Simulation summary

1. orthorhombic MoAlGe (Fmm2, no. 42): HSE06 computed band gap 0.00 eV
2. Y<sub>5</sub>Ir<sub>2</sub>, (001)-cut slab, thickness t ≈ 7 Å: PBEsol density of states within about 0.2 eV of the Fermi level 1.049 states/eV per atom
3. orthorhombic Sr<sub>5</sub>Pd<sub>2</sub>Sn (Fmmm, no. 69): LDA density of states within about 0.4 eV of the Fermi level 0.565 states/eV per atom
4. tetragonal Pd<sub>7</sub>InBi<sub>2</sub>Te<sub>2</sub> (I4/mmm, no. 139), neutral V<sub>Pd</sub> (10-fold site), supercell of 24 atoms: r2SCAN+SOC density of states within about 0.4 eV of the Fermi level 0.430 states/eV per atom
5. Sc2VC2 (C2/c): MACE-MPA-0 (machine-learned potential) bulk modulus 136 GPa
6. monoclinic LuO<sub>2</sub> (C2/m, no. 12), Sc<sub>Lu</sub>, 1 of 8 replaced: HSE06 computed widest gap near the Fermi level 5.836 eV, computed gap between filled and empty levels 5.836 eV
7. monoclinic Mg<sub>2</sub>Cd<sub>5</sub>S<sub>5</sub>Se<sub>2</sub> (Cm, no. 8), neutral V<sub>Mg</sub> (next to 3 S and 1 Se), supercell of 28 atoms: PBEsol (remark: doubtful: it relaxed to a cell whose proportions differ from the given one's by over 8%) net spin moment of the cell 0.661 μB, largest spin moment on one atom 0.154 μB
8. monoclinic WSnS<sub>2</sub>Se<sub>2</sub> (Cm, no. 8): r2SCAN-L (remark: doubtful: it includes the strain energy of another functional's geometry) energy of formation -0.30 eV/atom
9. hexagonal Zr<sub>4</sub>ZnGaC<sub>2</sub>(11-20) slab (P-6m2, no. 187), 6.6 Å thick film: r²SCAN density of states within about 0.2 eV of the Fermi level 0.682 states/eV per atom
10. Ti2Ga3 (P4/m), (110) surface, 4.4 Å film: r²SCAN surface energy 2.08 J/m2
11. monoclinic HfNb<sub>2</sub>MoC<sub>4</sub>(010) slab (C2/m, no. 12), 6.3 Å thick film: BEEF-vdW work function 4.15 eV
12. monoclinic V<sub>3</sub>WCo<sub>4</sub>Ge<sub>4</sub> (Pm, no. 6): PBEsol density of states within about 0.4 eV of the Fermi level 0.885 states/eV per atom, energy of mixing from VCoGe and WCoGe in the Pnma structure -5.033 meV/atom
13. YRh2B2C (I4/mmm), (100) surface, 7.5 Å film: PBEsol work function 4.48 eV
14. Mg3Zn3S5Se (P1): HSE06 energy of mixing from Zn6S5Se and Mg6S5Se in the R3 structure 6.584 meV/atom
15. tetragonal CaCl<sub>2</sub>(101) slab (P4<sub>2</sub>/mnm, no. 136), 10.4 Å thick film: PBEsol computed smallest direct gap 5.105 eV; vs experimental value: bulk CaCl2 (Pnnm): band gap 10.5 eV (single crystal, XPS and quantum yield)
16. B8 AlP: optB86b-vdW density of states within about 0.4 eV of the Fermi level 0.188 states/eV per atom
17. monoclinic Ta<sub>4</sub>WC<sub>2</sub>N<sub>3</sub> (Cm, no. 8), neutral V<sub>Ta</sub> (next to 4 C and 2 N), 30-atom cell, μ<sub>i</sub> = μ<sub>i</sub>(pure element): r2SCAN+SOC (remark: doubtful: it includes the strain energy of another functional's geometry) defect formation energy 5.35 eV
18. rhombohedral Fe<sub>2</sub>Co<sub>3</sub> (R-3m, no. 166): LDA volume 10.5 Å³/atom
19. MoB-type WB(100) slab, 6.2 Å thick film: HSE06 work function 4.54 eV
20. cubic Ca<sub>6</sub>VS<sub>8</sub> (Fm-3m, no. 225): PBEsol density of states within about 0.4 eV of the Fermi level 0.270 states/eV per atom, spin polarisation near the Fermi level 98.33 %, largest spin moment on one atom 1.020 μB
21. monoclinic Mg<sub>2</sub>PtAg<sub>3</sub>O<sub>6</sub> (C2/m, no. 12): MACE-MPA-0 (machine-learned potential) (remark: without LO-TO splitting) top optical phonon 551 cm-1
22. tetragonal Y<sub>5</sub>Sc<sub>3</sub> (P4mm, no. 99), neutral V<sub>Sc</sub> (next to 6 Sc and 6 Y), scandium-rich, 32 atoms/cell: PET-OMat-S (machine-learned potential) defect formation energy 1.45 eV
23. hexagonal Sc<sub>6</sub>PtSe<sub>2</sub> (P-62m, no. 189): HSE06 computed band gap 0.00 eV
24. monoclinic NbAs<sub>2</sub> (C2/m, no. 12), Ga<sub>As</sub> (8-fold site), 1 of 24 replaced: r²SCAN computed gap between filled and empty levels 0.000 eV
25. monoclinic TiV<sub>2</sub>WSi<sub>8</sub> (P2, no. 3): PBEsol density of states within about 0.4 eV of the Fermi level 0.414 states/eV per atom
26. Co3Te4 (R-3m), neutral Co vacancy (next to 6 Te), 28-atom cell: rVV10 density of states within about 0.4 eV of the Fermi level 0.970 states/eV per atom, spin polarisation near the Fermi level -21.97 %, net spin moment of the cell 4.793 μB, largest spin moment on one atom 0.700 μB
27. orthorhombic Cu<sub>2</sub>CdSiS<sub>2</sub>Te<sub>2</sub> (Fmm2, no. 42), Bi<sub>Te</sub>, 1 of 8 replaced: r²SCAN lattice constant a 8.100 Å, lattice constant b 8.304 Å, lattice constant c 11.14 Å, mean distance from the doped site to its 4 nearest neighbours 2.665 Å, change in volume per atom 0.559 %
28. LaYNi2Ge4 (Amm2), (110) surface, 5.9 Å film: MS-B86bl density of states within about 0.2 eV of the Fermi level 0.474 states/eV per atom
29. monoclinic GaAl<sub>4</sub>B<sub>3</sub>N<sub>8</sub> (Cm, no. 8), neutral V<sub>Al</sub> (site 4 of 4), supercell of 32 atoms: SOGGA11 (remark: doubtful: the moment doesn't fit the electron count, so bands are partly filled on this k-mesh) net spin moment of the cell 2.049 μB, largest spin moment on one atom 0.559 μB
30. rhombohedral Sc<sub>4</sub>RhPdGa<sub>2</sub> (R-3m, no. 166), neutral V<sub>Rh</sub>, 32-atom cell, μ<sub>i</sub> = μ<sub>i</sub>(pure element): PET-MAD-S 1.6 (machine-learned potential) (remark: doubtful: the cell's symmetry or starting geometry may have kept it from a lower structure) defect formation energy 2.18 eV
31. monoclinic Mg<sub>5</sub>Ag<sub>6</sub>Al (C2/m, no. 12), Ga<sub>Mg</sub> (site 3 of 3), 1 of 10 replaced: PBEsol substitution energy 0.39 eV
32. tetragonal ordered Cd<sub>0.8</sub>Zn<sub>0.2</sub>Se<sub>0.2</sub>Te<sub>0.8</sub> (I-4m2, no. 119): PET-MAD-S 1.6+D3(BJ) (machine-learned potential) shear modulus (Hill average) 15.09 GPa, Young's modulus (Hill average) 40.56 GPa, elastic constant C11 67.39 GPa, elastic constant C12 24.26 GPa, elastic constant C13 37.46 GPa, elastic constant C33 56.58 GPa